Calculations on Pt3Nd (Pm-3m) with r2SCAN meta-GGA yield a distance between the nearest neodymium and platinum atoms of 2.95 Å.
With r2SCAN+U, we obtain for Cr2Cu3CaSb2O12 (Pn-3) a bulk elastic modulus of 210 GPa.